Simulation summary

## tetragonal HfTiNbMn$_{3}$ [I4/mmm, no. 139]
DFT (LDA) results
magnetic moment: 0.19 Bohr magnetons per atom

## orthorhombic Sc$_{3}$GeTe$_{2}$ [Fddd, no. 70], (001) facet, 12.0 Å film
DFT (LDA) results
work function: 3.91 eV

## TaSn, thin film exposing the (001) face, about 11 Å thick
DFT (r2SCAN) results
work function: 4.08 eV

## rhombohedral FeGa [R$\bar{3}$m, no. 166], In dopant on a Ga site (site 1 of 3), 1 in 13
hybrid DFT (HSE06) results
DOS near E$_{F}$ (about ±0.4 eV): 0.266 states/eV per atom
spin polarization near E$_{F}$: -26.85 %
total magnetic moment per cell: 32.36 Bohr magnetons
largest local magnetic moment (spin contribution): 2.885 Bohr magnetons